Relaxed structures from a DFT study of these cases:
- Ag in place of one Ti atom 0.4 Å below the Si/Ti-terminated TiSi(210) surface; axes b < c < a
- Ag in place of one Ti atom 0.8 Å below the Si/Ti-terminated TiSi(210) surface; axes b < c < a
- Ag in place of one Ti atom 3.1 Å below the Si/Ti-terminated TiSi(210) surface; axes b < c < a
- Ag in place of one Ti atom 5.1 Å below the Si/Ti-terminated TiSi(210) surface; axes b < c < a

They can include metastable forms, forms that only their symmetry keeps from distorting, and reference structures, such as a clean host or a free molecule. Many lattices were held, and may come from another functional. Learned potentials proposed many of the starting structures, and made any amorphous part.

A slab (1 Ag, 40 Si and 39 Ti atoms), relaxed in rev-vdW-DF2 with the first 24 atoms held:
80
Lattice="10.9641 0 0 -4.5495 8.8918 0 0 0 24" pbc="T T F"
Si 2.249 3.132 5.5
Si 7.063 4.437 5.5
Si -0.026 7.578 5.5
Si 4.788 8.883 5.5
Ti 0.701 1.08 5.642
Ti 4.493 4.382 5.642
Ti -1.574 5.526 5.642
Ti 2.218 8.828 5.642
Ti 3.853 1.25 6.136
Ti 8.75 2.393 6.136
Ti 1.578 5.696 6.136
Ti 6.475 6.839 6.136
Si 6.18 2.338 6.278
Si 0.03 3.644 6.278
Si 3.905 6.785 6.278
Si -2.245 8.089 6.278
Si -0.157 1.901 7.926
Si 4.657 3.206 7.926
Si -2.432 6.347 7.926
Si 2.382 7.652 7.926
Ti 2.087 3.151 8.068
Ti 6.984 4.295 8.068
Ti -0.188 7.597 8.068
Ti 4.709 8.741 8.068
Ti 1.442 0.029 8.57
Ti 6.353 1.152 8.572
Ti -0.83 4.475 8.579
Ti 4.075 5.598 8.578
Si 3.775 1.108 8.694
Si 8.593 2.408 8.699
Si 1.497 5.558 8.7
Si 6.315 6.852 8.7
Si 2.261 1.973 10.345
Si 8.409 0.679 10.368
Si 6.133 5.123 10.369
Si -0.01 6.425 10.37
Ti -0.313 1.924 10.498
Ti 4.58 3.07 10.494
Ti -2.589 6.368 10.496
Ti 2.313 7.515 10.492
Ti 7.756 3.245 10.975
Ti 1.687 4.375 10.977
Ti 5.47 7.685 10.978
Ti -0.593 8.833 10.969
Si 6.197 1.201 11.14
Si -0.881 4.33 11.148
Si -3.167 8.772 11.135
Si 3.921 5.639 11.154
Si -0.137 0.765 12.762
Si 3.755 3.874 12.775
Si -2.416 5.22 12.757
Si 1.459 8.342 12.756
Ti 2.171 1.843 12.902
Ti 8.239 0.722 12.96
Ti 5.966 5.164 12.967
Ti -0.097 6.293 12.968
Ti 5.357 2.019 13.437
Ti -0.725 3.158 13.443
Ti -3.016 7.606 13.433
Si 7.646 3.164 13.547
Si 1.535 4.361 13.541
Ti 3.042 6.451 13.452
Si 5.346 7.605 13.544
Si -0.735 8.832 13.57
Ti -0.209 0.632 15.271
Ti 3.626 3.946 15.281
Ti -2.455 5.123 15.265
Ti 1.356 8.379 15.271
Si 1.291 2.786 15.411
Si -0.945 7.176 15.433
Si 3.919 8.374 15.443
Si 6.219 3.927 15.455
Ti 7.896 1.91 15.696
Ti 0.68 5.295 15.694
Ti 5.595 6.348 15.68
Ag 2.869 0.882 15.819
Si 5.28 1.874 16.106
Si -0.913 3.207 16.128
Si 2.979 6.299 16.126
Si -3.217 7.577 16.123

A slab (1 Ag, 40 Si and 39 Ti atoms), relaxed in rev-vdW-DF2 with the first 24 atoms held:
80
Lattice="10.9641 0 0 -4.5495 8.8918 0 0 0 24" pbc="T T F"
Si 2.249 3.132 5.5
Si 7.063 4.437 5.5
Si -0.026 7.578 5.5
Si 4.788 8.883 5.5
Ti 0.701 1.08 5.642
Ti 4.493 4.382 5.642
Ti -1.574 5.526 5.642
Ti 2.218 8.828 5.642
Ti 3.853 1.25 6.136
Ti 8.75 2.393 6.136
Ti 1.578 5.696 6.136
Ti 6.475 6.839 6.136
Si 6.18 2.338 6.278
Si 0.03 3.644 6.278
Si 3.905 6.785 6.278
Si -2.245 8.089 6.278
Si -0.157 1.901 7.926
Si 4.657 3.206 7.926
Si -2.432 6.347 7.926
Si 2.382 7.652 7.926
Ti 2.087 3.151 8.068
Ti 6.984 4.295 8.068
Ti -0.188 7.597 8.068
Ti 4.709 8.741 8.068
Ti 1.442 0.027 8.576
Ti 6.352 1.152 8.575
Ti -0.833 4.476 8.574
Ti 4.077 5.599 8.574
Si 3.771 1.112 8.694
Si 8.594 2.407 8.7
Si 1.495 5.557 8.693
Si 6.316 6.852 8.701
Si 8.412 0.677 10.368
Si 2.265 1.974 10.36
Si 6.136 5.12 10.366
Si -0.009 6.424 10.364
Ti -0.308 1.924 10.497
Ti 4.58 3.071 10.49
Ti -2.585 6.365 10.492
Ti 2.32 7.503 10.5
Ti 7.757 3.245 10.978
Ti 1.685 4.383 10.956
Ti 5.471 7.679 10.987
Ti -0.593 8.836 10.974
Si 6.199 1.206 11.143
Si -0.882 4.327 11.139
Si -3.164 8.766 11.14
Si 3.928 5.625 11.157
Si 1.475 8.333 12.747
Si -0.14 0.765 12.755
Si 3.759 3.897 12.812
Si -2.399 5.225 12.764
Ti 2.2 1.808 12.928
Ti 8.24 0.719 12.966
Ti 5.988 5.171 12.958
Ti -0.079 6.283 12.951
Ti -0.71 3.165 13.44
Ti -3 7.613 13.449
Ti 5.362 2.002 13.46
Si 7.655 3.165 13.54
Si 1.532 4.381 13.511
Ti 3.066 6.466 13.459
Si -0.725 8.808 13.547
Si 5.372 7.59 13.552
Ti -0.176 0.629 15.263
Ti -2.405 5.089 15.276
Ti 1.36 8.355 15.251
Si 1.317 2.743 15.368
Si 6.27 3.923 15.424
Si 3.946 8.409 15.438
Si -0.925 7.186 15.45
Ag 3.663 3.927 15.597
Ti 2.985 0.847 15.698
Ti 7.906 1.938 15.708
Ti 0.726 5.306 15.683
Ti 5.647 6.402 15.725
Si -0.879 3.194 16.116
Si -3.157 7.664 16.135
Si 5.354 1.803 16.154
Si 3.014 6.393 16.186

A slab (1 Ag, 40 Si and 39 Ti atoms), relaxed in rev-vdW-DF2 with the first 24 atoms held:
80
Lattice="10.9641 0 0 -4.5495 8.8918 0 0 0 24" pbc="T T F"
Si 2.249 3.132 5.5
Si 7.063 4.437 5.5
Si -0.026 7.578 5.5
Si 4.788 8.883 5.5
Ti 0.701 1.08 5.642
Ti 4.493 4.382 5.642
Ti -1.574 5.526 5.642
Ti 2.218 8.828 5.642
Ti 3.853 1.25 6.136
Ti 8.75 2.393 6.136
Ti 1.578 5.696 6.136
Ti 6.475 6.839 6.136
Si 6.18 2.338 6.278
Si 0.03 3.644 6.278
Si 3.905 6.785 6.278
Si -2.245 8.089 6.278
Si -0.157 1.901 7.926
Si 4.657 3.206 7.926
Si -2.432 6.347 7.926
Si 2.382 7.652 7.926
Ti 2.087 3.151 8.068
Ti 6.984 4.295 8.068
Ti -0.188 7.597 8.068
Ti 4.709 8.741 8.068
Ti 1.443 0.032 8.581
Ti 6.352 1.147 8.562
Ti -0.834 4.47 8.585
Ti 4.08 5.598 8.58
Si 3.768 1.112 8.69
Si 8.594 2.402 8.7
Si 1.495 5.557 8.696
Si 6.319 6.859 8.708
Si 8.418 0.703 10.393
Si 2.277 1.977 10.37
Si 6.139 5.127 10.374
Si -0.012 6.415 10.37
Ti -0.291 1.924 10.482
Ti 4.58 3.075 10.483
Ti -2.582 6.364 10.505
Ti 2.306 7.5 10.472
Ti 7.75 3.25 10.989
Ti 1.699 4.391 10.979
Ti 5.493 7.701 10.998
Ti -0.574 8.83 10.963
Si 6.183 1.219 11.119
Si -3.138 8.778 11.147
Si -0.876 4.311 11.155
Si 3.926 5.664 11.154
Si 1.478 8.323 12.741
Si -0.117 0.778 12.759
Si 3.779 3.892 12.76
Si -2.399 5.232 12.778
Ti 2.235 1.825 12.964
Ti 5.997 5.166 12.978
Ti -0.073 6.252 12.969
Ag 8.238 0.703 13.242
Ti 5.37 2.014 13.458
Ti -0.698 3.179 13.478
Ti 3.088 6.456 13.466
Ti -2.987 7.621 13.459
Si -0.702 8.795 13.543
Si 7.648 3.222 13.614
Si 1.576 4.353 13.554
Si 5.416 7.585 13.573
Ti -0.151 0.659 15.309
Ti 3.647 3.94 15.275
Ti -2.437 5.105 15.295
Ti 1.377 8.387 15.27
Si -0.912 7.193 15.442
Si 1.365 2.748 15.467
Si 6.22 3.958 15.515
Ti 3.001 0.847 15.685
Ti 0.71 5.288 15.699
Ti 5.641 6.399 15.708
Si 3.973 8.39 15.72
Ti 7.9 1.968 15.79
Si 5.294 1.858 16.131
Si -0.884 3.21 16.141
Si 3.004 6.291 16.132
Si -3.147 7.658 16.125

A slab (1 Ag, 40 Si and 39 Ti atoms), relaxed in rev-vdW-DF2 with the first 24 atoms held:
80
Lattice="10.9641 0 0 -4.5495 8.8918 0 0 0 24" pbc="T T F"
Si 2.249 3.132 5.5
Si 7.063 4.437 5.5
Si -0.026 7.578 5.5
Si 4.788 8.883 5.5
Ti 0.701 1.08 5.642
Ti 4.493 4.382 5.642
Ti -1.574 5.526 5.642
Ti 2.218 8.828 5.642
Ti 3.853 1.25 6.136
Ti 8.75 2.393 6.136
Ti 1.578 5.696 6.136
Ti 6.475 6.839 6.136
Si 6.18 2.338 6.278
Si 0.03 3.644 6.278
Si 3.905 6.785 6.278
Si -2.245 8.089 6.278
Si -0.157 1.901 7.926
Si 4.657 3.206 7.926
Si -2.432 6.347 7.926
Si 2.382 7.652 7.926
Ti 2.087 3.151 8.068
Ti 6.984 4.295 8.068
Ti -0.188 7.597 8.068
Ti 4.709 8.741 8.068
Ti 1.456 0.038 8.588
Ti 6.359 1.16 8.58
Ti -0.834 4.479 8.585
Ti 4.057 5.578 8.557
Si 3.782 1.118 8.702
Si 8.596 2.423 8.695
Si 1.486 5.558 8.698
Si 6.336 6.843 8.689
Si 8.374 0.742 10.354
Si 2.283 1.986 10.374
Si 6.151 5.099 10.364
Si -0.016 6.434 10.371
Ti -0.298 1.952 10.512
Ti 4.593 3.081 10.495
Ti -2.592 6.387 10.495
Ti 2.294 7.516 10.488
Ti 7.761 3.256 10.98
Ti 1.674 4.379 10.988
Ag 5.407 7.753 10.973
Ti -0.549 8.853 10.983
Si 3.913 5.624 11.147
Si 6.205 1.223 11.159
Si -0.887 4.345 11.158
Si -3.13 8.816 11.175
Si -0.101 0.861 12.818
Si 3.771 3.895 12.774
Si -2.4 5.264 12.773
Si 1.525 8.337 12.774
Ti 8.268 0.76 12.992
Ti 2.233 1.837 12.997
Ti 5.973 5.188 12.97
Ti -0.054 6.289 12.972
Ti 5.377 2.03 13.451
Ti -0.708 3.216 13.471
Ti 3.11 6.468 13.467
Ti -2.953 7.634 13.49
Si 7.665 3.195 13.556
Si 1.577 4.374 13.563
Si 5.382 7.663 13.613
Si -0.68 8.817 13.556
Ti -0.151 0.679 15.313
Ti 3.654 3.956 15.284
Ti -2.428 5.123 15.283
Ti 1.379 8.396 15.284
Si 1.37 2.775 15.485
Si 6.236 3.955 15.454
Si -0.905 7.209 15.467
Si 3.961 8.406 15.496
Ti 3.002 0.862 15.695
Ti 7.936 1.947 15.697
Ti 0.731 5.312 15.718
Ti 5.656 6.383 15.727
Si 5.303 1.871 16.12
Si -0.873 3.234 16.138
Si 3.027 6.314 16.14
Si -3.148 7.672 16.142
